r2SCAN predicts that a (0001) slab of Ca$_{10}$O$_{26}$P$_{6}$ (space group P$\bar{3}$, No. 147) has an ionization potential of 4.76 eV.

r²SCAN+rVV10 gives a (211) slab of Ta$_{2}$Hg$_{2}$O$_{7}$ pyrochlore an ionization potential of 7.50 eV.

r2SCAN predicts that a (331) slab of silver tetrachloroaluminate (space group Cmmm, No. 65) has an ionization potential of 7.04 eV.

PBEsol predicts that a (10$\bar{1}$) slab of sodium cuprate(III) (space group C2/m, No. 12) has an ionization potential of 5.39 eV.